First-principles data

| crystal | system | theory | remark | A_iso(²⁹Si) [MHz] | silicon-29 dipolar hyperfine coupling constant (A∥ − A_iso)/2 [MHz] |
|---|---|---|---|---|---|
| zinc-blende Si0.5Ge0.5 | vacancy–F defect pair (V_Ge–F_i), an ordered alloy, charge -2, spin 1/2, about Cs symmetry, nucleus: Si with 4 Ge at 2.41 to 2.45 Å, 2.45 Å from the atom with the most spin, mean of 2 alike | PBEsol on HSE06 geometries | the isotropic part lacks core polarization | -28.2 | -5.09 |